Simulation summary

bulk FE-ZrO₂ (Pca21) (cell fully optimized at zero pressure) was studied in r2SCAN+rVV10 (remark: not checked against measurements), where its edge a of its 12-atom cell equals 5.269 Å, its edge b of its 12-atom cell equals 5.059 Å and its edge c of its 12-atom cell equals 5.081 Å.